When interstitial H in CoSi2 [Fm-3m] is calculated with RPBE + defect scattering theory (remark: not checked against measurements), the dρ_0/dc (c → 0) is 1.28 μΩ cm per at.%.